DFT results

r2SCAN+U gives beta-copper pyroarsenate an E_f of -1.20 eV per atom.